First-principles data

crystal	symmetry	system	method	result
AlN (aluminum nitride)	P42/mnm, #136	nitrogen vacancy (VN)	r2SCAN with HSE06 band edges	free-to-bound emission linewidth at room temperature (hole capture in charge state 0) 0.61 eV
SrCaIrAl	R3m, #160	-	r2SCAN+rVV10	volume per atom 30.4 Å3/atom
CaIn2P2	P63/mmc, #194	(0001) face, In termination above P, from the bulk band edges	HSE06	EA 3.33 eV
Mg3Se2S	Cc, #9	sulfur vacancy (VS)	r2SCAN+rVV10 with HSE06 band edges	free-to-bound emission linewidth at room temperature (hole capture in charge state 0) 0.57 eV